DFT results

PBEsol ΔSCF on r²SCAN+rVV10 geometries run on TiO2(001) (anatase, hydroxylated, terminal OH at 4.7 nm⁻²), surface O atom (bonded to 2 Ti, and to Si of the adsorbate; 0.7 Å below the adsorbate-free surface's top heavy atom) beside intact adsorbed SiHCl3, surface coverage 0.78 nm⁻² (remark: its lab check passed, but had no case like this; the real surface's full reconstruction is left out) finished: BE(O 1s) relative to E_vac of the surface prior to adsorption (single-line experimental calibration) = 536.82 eV, oxygen 1s core-electron binding energy shift (ΔCEBE) from the same level in the substrate = 1.14 eV
PBEsol ΔSCF on r²SCAN+rVV10 geometries run on adsorbate-free Pd(111), N atom (in C6H18N3Si; bonded to 2 C and Si, and to Pd of the surface; one of 2 alike) of reacted SiH(NMe2)3 (split into C6H18N3Si (on Pd) and H (on Pd)), surface coverage 0.95 nm⁻² (remark: not checked against measurements; other products may be lower) finished: EB(N 1s) + Φ(adsorbate-free surface) − EB(N 1s, N bonded to 2 C and Si in gas-phase SiH(NMe2)3) = 0.25 eV